r2SCAN on HSE06 geometries gives the N-B pair (N_i–B_Al) in wurtzite AlN (charge 0, spin 1/2, about Cs symmetry, nucleus: Al with 4 N at 1.86 to 1.88 Å, 2.93 Å from the atom with the most spin) (remark: the isotropic part lacks core polarization) an isotropic ²⁷Al HFCC of -11.5 MHz and a ²⁷Al dipolar hyperfine coupling b (A∥ = a_iso + 2b) of 0.44 MHz.
HSE06 predicts that the Y-C pair (Y_Al–C_O) in α-Al2O3 (charge -1, spin 1/2, about C1 symmetry, nucleus: Al with 5 O at 1.85 to 2.04 Å and 1 C at 1.91 Å, 1.91 Å from the atom with the most spin) (remark: the isotropic part lacks core polarization) has an isotropic ²⁷Al HFCC of -37.8 MHz and a ²⁷Al dipolar hyperfine coupling b (A∥ = a_iso + 2b) of 2.59 MHz.